NiMn2VO6 (P1) by r²SCAN+rVV10 -> mass per unit volume 5.43 g/cm^3, E_coh per atom 5.50 eV atom⁻¹